Calculated properties

formula & space group & case & theory & average DOS within approximately ±0.2 eV of the Fermi level [states/eV per atom] \\
\hline
BaSrPt & I4mm & - & r2SCAN+rVV10 & 0.571 \\
Ag2InGa & P4/mmm & on the lattice of Mg2InGa & r2SCAN+rVV10 & 0.378 \\